Relaxed structures from a DFT study of the In vacancy at the P core of the perfect 60° dislocation in InP (F-43m)

They can include metastable forms and reference structures, such as a clean host or a free molecule. Learned potentials proposed many of the starting structures, and made any amorphous part.

The defect in the dipole's cell (In287P288, net moment 1 μB), relaxed in r2SCAN:
575
Lattice="19.6787 -20.5315 -0.9592 23.5939 20.5315 0.4259 0 0 16.707" pbc="T T T"
P 25.751 -0.472 -0.297
P 23.937 -3.85 -0.009
In 19.011 -2.996 -0.008
In 26.347 -2.988 -0.018
In 24.124 -6.411 0.123
P 16.66 -3.877 0.106
P 31.584 -3.565 0.107
P 21.53 -17.547 0.171
In 16.82 -16.716 0.236
In 23.986 -16.667 0.155
P 24.147 -14.098 0.206
In 19.355 -13.259 0.24
In 26.594 -13.264 0.23
P 26.651 -10.674 0.207
In 21.788 -9.824 0.205
In 29.083 -9.795 0.246
P 21.72 -7.263 0.155
P 29.097 -7.182 0.166
In 16.904 -6.416 0.222
In 31.527 -6.222 0.208
P 16.967 -14.166 0.307
P 19.392 -10.702 0.258
In 14.645 -9.926 0.327
P 14.579 -7.406 0.296
In 12.293 -3.081 0.375
In 34.216 -2.898 0.399
P 12.245 -10.725 0.499
P 42.181 -0.487 0.541
In 9.887 -6.497 0.607
In 37.488 0.42 0.586
P 7.478 -7.284 0.716
P 9.942 -3.983 0.712
P 35.013 -0.421 0.669
P 38.008 2.941 0.74
In 5.41 -2.928 0.825
In 8.737 0.331 0.832
In 33.446 4.054 0.915
In 35.857 7.289 0.856
P 6.166 -0.455 1
In 1.367 0.448 1.045
P 33.44 6.559 0.973
P 9.216 2.873 1.147
P 31.089 3.169 1.051
In 31.044 10.722 1.068
P 12.777 -0.666 1.204
In 11.803 3.587 1.22
In 28.664 7.361 1.154
P 28.647 9.89 1.177
P 11.771 6.251 1.307
P 26.314 6.422 1.293
In 14.181 7.202 1.329
P 14.213 9.823 1.274
P 21.487 9.787 1.333
In 16.65 10.664 1.327
In 23.887 10.675 1.287
P 16.74 13.25 1.324
P 23.976 13.233 1.315
In 26.372 14.145 1.251
P 26.594 16.695 1.33
P 16.75 2.92 1.445
In 26.431 3.875 1.355
P 19.087 6.348 1.393
In 21.493 7.219 1.369
In 19.189 14.081 1.351
P 19.427 16.644 1.411
In 21.892 17.528 1.402
P 24.089 2.953 1.48
In 19.18 3.772 1.484
In 17.095 0.373 1.633
P 29.315 -0.422 1.738
In 24.49 0.421 1.748
P 22.119 -0.471 1.784
In 22.648 -2.995 2.046
In 31.423 0.851 2.025
P 20.266 -3.86 2.094
P 27.684 -3.801 2.102
In 30.127 -2.895 2.136
P 25.382 -7.246 2.22
In 20.486 -6.412 2.235
In 27.803 -6.379 2.237
P 14.804 -0.773 2.171
P 17.951 -17.599 2.313
In 20.366 -16.675 2.263
P 20.533 -14.116 2.321
In 22.948 -13.24 2.292
P 23 -10.674 2.292
P 30.281 -10.721 2.347
In 18.194 -9.84 2.344
In 25.421 -9.821 2.286
P 18.107 -7.29 2.311
P 32.739 -7.163 2.318
In 15.575 -3.223 2.33
In 15.816 -13.274 2.398
P 15.819 -10.738 2.428
In 35.214 -6.396 2.449
P 13.334 -4.298 2.358
In 13.419 -6.766 2.45
P 35.406 -3.816 2.494
In 37.928 -3.006 2.542
In 11.028 -9.938 2.602
In 41.044 0.404 2.632
P 11 -7.431 2.671
P 38.585 -0.501 2.666
In 6.31 -6.438 2.815
In 8.803 -3.147 2.814
In 34.059 0.672 2.798
In 36.953 3.906 2.839
P 6.411 -3.902 2.909
P 37.015 6.432 2.929
P 34.558 3.154 2.982
P 9.608 -0.697 3.065
P 2.528 -0.441 3.117
In 5.022 0.451 3.089
In 32.249 7.355 3.075
P 32.205 9.865 3.142
P 11.786 -0.98 3.213
P 5.495 2.99 3.201
In 8.009 3.766 3.228
In 29.905 4.033 3.15
P 29.86 6.541 3.228
P 8.112 6.361 3.281
In 13.01 10.742 3.346
In 27.455 10.72 3.276
P 27.507 13.258 3.329
P 27.632 3.003 3.447
P 15.449 6.374 3.448
In 10.568 7.186 3.364
In 25.102 7.267 3.384
P 17.87 9.803 3.422
P 25.077 9.818 3.368
In 20.292 10.655 3.422
P 20.386 13.222 3.435
In 22.806 14.101 3.41
In 25.484 17.581 3.433
P 13.125 2.888 3.516
In 15.557 3.792 3.55
P 22.722 6.376 3.46
In 17.873 7.226 3.473
P 23.055 16.657 3.478
P 20.47 2.945 3.596
In 22.858 3.818 3.551
P 18.42 -0.485 3.822
In 20.823 0.399 3.821
In 28.061 0.494 3.782
P 25.742 -0.475 3.863
P 23.929 -3.849 4.156
In 19.068 -2.979 4.179
In 26.34 -2.99 4.151
In 13.71 0.471 4.164
P 21.528 -17.545 4.343
In 23.983 -16.661 4.326
P 21.717 -7.266 4.324
P 29.097 -7.186 4.34
In 24.12 -6.41 4.294
P 31.584 -3.567 4.283
In 12.137 -3.34 4.336
In 16.817 -16.715 4.407
P 24.144 -14.095 4.379
In 19.352 -13.259 4.414
In 26.591 -13.263 4.397
P 19.386 -10.702 4.428
P 26.65 -10.674 4.379
In 21.783 -9.827 4.378
In 29.083 -9.801 4.418
In 16.942 -6.509 4.446
In 31.527 -6.225 4.383
P 16.774 -3.973 4.413
P 16.963 -14.164 4.475
In 14.649 -9.956 4.557
P 14.598 -7.44 4.571
In 34.217 -2.899 4.576
P 12.242 -10.737 4.671
P 42.177 -0.486 4.709
In 9.843 -6.587 4.779
P 35.013 -0.421 4.846
In 37.488 0.42 4.761
P 7.433 -7.324 4.892
P 9.817 -4.076 4.905
P 38.005 2.941 4.915
In 5.423 -2.933 5.032
In 35.855 7.278 5.035
In 33.444 4.05 5.092
P 33.436 6.555 5.148
P 6.165 -0.451 5.182
In 1.361 0.45 5.198
P 31.086 3.166 5.225
In 31.025 10.687 5.249
In 8.729 0.35 5.28
P 9.241 2.897 5.347
In 28.657 7.346 5.331
P 28.628 9.873 5.355
In 26.374 14.147 5.431
In 26.431 3.871 5.529
P 11.777 6.284 5.493
P 26.307 6.416 5.469
In 14.2 7.214 5.527
In 21.517 7.242 5.549
P 14.216 9.829 5.452
P 21.496 9.804 5.51
In 16.655 10.668 5.506
In 23.895 10.684 5.463
P 23.978 13.241 5.492
P 16.74 13.252 5.5
In 19.19 14.082 5.525
P 26.602 16.697 5.513
In 11.794 3.66 5.564
P 19.112 6.383 5.575
P 19.425 16.645 5.583
In 21.888 17.529 5.567
P 16.848 2.949 5.677
P 24.088 2.954 5.652
In 19.257 3.819 5.681
P 22.126 -0.47 5.939
P 29.31 -0.423 5.909
In 24.495 0.422 5.91
In 17.288 0.411 5.952
In 22.674 -2.99 6.228
P 14.918 -0.518 6.21
In 31.42 0.847 6.195
P 20.299 -3.86 6.279
P 27.679 -3.799 6.273
In 30.124 -2.895 6.309
In 20.362 -16.676 6.436
P 25.378 -7.244 6.392
In 20.507 -6.415 6.415
In 27.799 -6.376 6.408
In 15.526 -3.041 6.426
P 17.946 -17.595 6.488
P 20.529 -14.117 6.497
In 22.944 -13.238 6.468
P 22.996 -10.672 6.467
P 30.281 -10.712 6.525
In 18.214 -9.868 6.54
In 25.417 -9.82 6.458
P 18.143 -7.324 6.53
P 32.741 -7.158 6.494
P 13.232 -4.018 6.531
In 15.824 -13.307 6.585
P 15.844 -10.778 6.626
In 13.381 -6.553 6.623
In 35.217 -6.393 6.627
P 35.409 -3.814 6.671
In 37.933 -3.005 6.719
In 11.054 -9.926 6.776
P 11.017 -7.413 6.845
P 38.587 -0.499 6.841
In 41.046 0.406 6.805
In 6.318 -6.425 7
In 34.056 0.669 6.975
In 36.95 3.899 7.018
P 6.462 -3.886 7.103
In 8.863 -3.082 7.062
P 37.014 6.425 7.109
In 4.961 0.466 7.243
P 34.555 3.152 7.159
P 2.491 -0.439 7.28
In 29.909 4.034 7.327
In 32.257 7.361 7.253
P 32.223 9.874 7.318
P 9.762 -0.701 7.436
P 5.492 2.996 7.369
In 8.002 3.802 7.423
P 29.866 6.543 7.404
P 8.107 6.386 7.455
P 25.08 9.827 7.547
In 13.011 10.748 7.526
In 27.458 10.727 7.456
P 27.513 13.267 7.509
P 27.635 3.005 7.623
P 15.449 6.367 7.636
P 22.736 6.393 7.641
In 10.564 7.201 7.561
In 25.114 7.277 7.563
P 17.868 9.805 7.601
In 20.29 10.657 7.6
P 20.38 13.222 7.611
In 22.799 14.099 7.586
P 23.036 16.655 7.648
In 25.456 17.58 7.598
P 13.132 2.827 7.72
In 15.559 3.781 7.745
In 22.89 3.838 7.736
In 17.874 7.228 7.657
P 20.512 2.962 7.789
P 25.741 -0.472 8.037
In 20.933 0.423 8.024
In 28.062 0.495 7.957
P 18.562 -0.462 8.062
P 23.94 -3.848 8.34
In 26.348 -2.986 8.331
In 13.733 0.35 8.288
In 19.08 -2.983 8.351
P 21.525 -17.546 8.516
In 23.978 -16.661 8.501
P 21.725 -7.265 8.51
P 29.096 -7.173 8.513
In 24.128 -6.411 8.475
P 16.74 -3.893 8.505
P 31.584 -3.562 8.458
In 16.819 -16.719 8.592
P 24.141 -14.094 8.552
In 19.357 -13.269 8.6
In 26.584 -13.253 8.579
P 19.397 -10.713 8.626
P 26.648 -10.665 8.553
In 21.79 -9.827 8.561
In 29.078 -9.783 8.591
In 16.928 -6.442 8.601
In 31.527 -6.218 8.559
P 16.966 -14.169 8.67
In 14.647 -9.921 8.702
P 14.589 -7.396 8.687
In 12.164 -3.376 8.73
In 34.218 -2.897 8.753
P 12.248 -10.728 8.853
P 42.174 -0.488 8.885
In 37.491 0.42 8.939
In 9.826 -6.653 8.962
P 11.618 -0.904 9.002
P 35.015 -0.42 9.023
P 7.412 -7.353 9.073
P 9.816 -4.163 9.104
P 38.005 2.942 9.095
In 5.369 -2.941 9.184
In 35.859 7.286 9.212
In 33.445 4.054 9.27
P 33.44 6.56 9.326
P 6.014 -0.439 9.36
In 1.355 0.45 9.381
In 8.491 0.394 9.36
P 31.087 3.171 9.405
In 31.018 10.663 9.423
P 9.196 2.894 9.526
In 28.658 7.338 9.508
P 28.621 9.862 9.532
P 26.309 6.415 9.648
P 14.212 9.829 9.629
In 23.893 10.684 9.642
In 26.361 14.144 9.606
In 26.439 3.871 9.71
P 11.767 6.263 9.665
In 14.185 7.213 9.71
In 21.521 7.248 9.728
P 21.494 9.808 9.688
In 16.652 10.668 9.686
P 23.968 13.24 9.668
P 16.74 13.253 9.678
In 19.19 14.082 9.705
P 26.56 16.694 9.68
In 21.891 17.527 9.75
P 24.099 2.954 9.838
In 11.777 3.619 9.762
P 19.116 6.393 9.755
P 19.426 16.644 9.762
P 16.86 2.958 9.861
In 19.264 3.83 9.86
P 29.31 -0.419 10.086
In 24.523 0.424 10.104
P 22.16 -0.464 10.153
In 17.365 0.428 10.152
In 22.673 -2.991 10.408
P 15.029 -0.499 10.358
In 31.422 0.85 10.369
P 20.294 -3.857 10.461
P 27.683 -3.797 10.455
In 30.126 -2.891 10.488
In 20.369 -16.682 10.618
In 22.952 -13.243 10.649
P 23.004 -10.675 10.647
In 25.423 -9.819 10.64
P 25.384 -7.243 10.574
In 20.499 -6.409 10.592
In 27.804 -6.374 10.589
In 15.584 -3.011 10.6
P 17.954 -17.605 10.666
P 20.539 -14.124 10.679
P 30.276 -10.694 10.69
In 18.199 -9.838 10.71
P 18.121 -7.287 10.69
P 32.74 -7.153 10.67
In 15.816 -13.267 10.76
P 15.821 -10.729 10.8
In 13.428 -6.666 10.822
In 35.217 -6.392 10.805
P 13.373 -4.169 10.766
P 35.408 -3.813 10.848
In 37.932 -3.006 10.897
In 11.051 -9.935 10.966
P 11.03 -7.427 11.03
P 38.59 -0.501 11.019
In 41.051 0.399 10.987
In 6.286 -6.461 11.176
In 8.725 -3.188 11.188
In 34.057 0.674 11.151
In 36.952 3.909 11.196
P 6.34 -3.927 11.27
P 11.56 -0.901 11.328
P 34.557 3.157 11.338
P 37.015 6.436 11.288
In 32.258 7.359 11.434
P 9.385 -0.711 11.486
P 2.466 -0.438 11.474
In 4.923 0.478 11.472
In 29.91 4.035 11.509
P 32.22 9.87 11.498
P 5.471 3.002 11.55
In 7.98 3.8 11.613
P 8.1 6.39 11.628
P 29.867 6.544 11.584
In 27.449 10.712 11.635
In 10.552 7.224 11.718
In 25.111 7.271 11.742
P 25.072 9.819 11.725
In 13.01 10.754 11.702
P 27.485 13.248 11.686
P 27.638 3.005 11.806
P 15.443 6.376 11.81
P 22.732 6.39 11.82
In 17.868 7.229 11.836
P 17.868 9.807 11.78
In 20.289 10.658 11.78
P 20.381 13.223 11.791
In 22.801 14.1 11.769
P 23.04 16.655 11.833
In 25.464 17.578 11.794
P 13.107 2.867 11.907
In 15.539 3.787 11.921
In 22.884 3.837 11.915
P 20.506 2.966 11.971
In 28.071 0.496 12.142
P 25.752 -0.471 12.231
In 20.929 0.431 12.225
P 18.567 -0.454 12.275
In 13.689 0.366 12.409
P 23.937 -3.849 12.521
In 19.075 -2.974 12.537
In 26.347 -2.987 12.512
P 31.584 -3.561 12.636
P 21.525 -17.548 12.703
In 23.978 -16.662 12.692
P 24.147 -14.095 12.737
P 26.651 -10.666 12.736
In 21.791 -9.826 12.734
P 21.724 -7.265 12.683
P 29.098 -7.178 12.695
In 24.127 -6.41 12.652
In 31.527 -6.219 12.738
P 16.74 -3.875 12.706
In 12.058 -3.175 12.684
In 16.822 -16.719 12.76
P 16.969 -14.168 12.827
In 19.358 -13.261 12.771
In 26.593 -13.255 12.76
P 19.394 -10.703 12.788
In 29.083 -9.792 12.775
In 16.923 -6.416 12.782
In 14.646 -9.902 12.913
P 14.589 -7.377 12.939
In 34.218 -2.896 12.93
P 12.251 -10.722 13.042
In 9.852 -6.579 13.126
P 42.171 -0.489 13.074
In 37.492 0.42 13.115
P 7.441 -7.322 13.242
P 35.015 -0.419 13.198
P 9.797 -4.078 13.251
P 38.008 2.942 13.268
In 5.395 -2.928 13.403
In 35.861 7.292 13.395
P 6.079 -0.437 13.527
In 33.448 4.057 13.45
P 33.443 6.564 13.508
In 1.35 0.449 13.581
P 31.09 3.173 13.586
In 31.031 10.691 13.601
In 8.61 0.376 13.703
P 9.211 2.912 13.683
In 28.662 7.349 13.687
P 28.633 9.875 13.71
P 11.754 6.326 13.815
P 26.312 6.419 13.827
P 14.214 9.84 13.804
In 23.89 10.681 13.821
In 26.367 14.146 13.793
In 26.436 3.874 13.889
P 19.104 6.376 13.93
In 14.181 7.223 13.886
In 21.506 7.238 13.905
P 21.492 9.801 13.867
In 16.652 10.67 13.864
P 23.972 13.238 13.85
P 16.741 13.254 13.856
In 19.19 14.082 13.884
P 19.424 16.644 13.941
P 26.581 16.695 13.874
In 21.887 17.526 13.932
P 16.815 2.948 14.029
P 24.095 2.954 14.017
In 11.792 3.703 13.984
In 19.216 3.806 14.032
In 17.103 0.369 14.238
P 22.155 -0.467 14.342
P 29.314 -0.419 14.271
In 24.517 0.425 14.291
P 20.289 -3.858 14.645
P 27.683 -3.799 14.634
In 22.667 -2.993 14.59
In 31.423 0.853 14.555
In 30.126 -2.892 14.667
In 15.482 -2.85 14.703
P 14.736 -0.396 14.658
P 17.949 -17.596 14.844
In 20.365 -16.677 14.798
In 22.95 -13.24 14.827
P 23.001 -10.673 14.825
In 25.422 -9.821 14.819
P 25.382 -7.245 14.752
P 32.74 -7.154 14.849
In 20.501 -6.408 14.767
In 27.803 -6.377 14.768
P 20.535 -14.118 14.854
In 15.826 -13.3 14.929
P 30.281 -10.705 14.88
In 18.208 -9.838 14.881
P 18.127 -7.291 14.857
P 13.212 -3.912 14.861
P 15.847 -10.771 14.961
In 13.358 -6.447 14.982
In 35.216 -6.391 14.982
P 35.409 -3.812 15.025
In 11.058 -9.889 15.14
In 37.932 -3.005 15.076
P 11.021 -7.375 15.206
P 38.587 -0.499 15.198
In 41.046 0.405 15.17
In 34.059 0.671 15.327
In 6.332 -6.414 15.351
P 6.484 -3.881 15.449
In 8.858 -2.981 15.374
In 36.954 3.902 15.371
P 34.56 3.153 15.513
P 37.018 6.428 15.464
P 9.898 -0.691 15.553
In 4.98 0.453 15.646
In 32.261 7.378 15.611
P 2.498 -0.442 15.656
P 5.488 2.991 15.731
In 29.911 4.044 15.686
P 32.231 9.892 15.674
In 8.001 3.799 15.767
P 8.111 6.387 15.812
P 29.872 6.553 15.761
In 27.46 10.729 15.81
P 13.01 2.616 15.944
In 10.572 7.206 15.91
In 25.106 7.272 15.918
P 25.082 9.823 15.901
In 13.011 10.751 15.88
P 27.526 13.269 15.862
In 22.796 14.095 15.946
P 27.639 3.009 15.982
In 15.334 3.694 16.026
P 15.419 6.321 15.974
P 22.726 6.381 15.993
In 17.835 7.197 16.004
P 17.859 9.784 15.955
In 20.279 10.645 15.956
P 20.377 13.213 15.968
P 23.037 16.651 16.012
In 25.458 17.579 15.971
P 20.481 2.948 16.137
In 22.863 3.824 16.089
In 28.069 0.5 16.321
P 18.465 -0.487 16.359
In 20.846 0.406 16.376
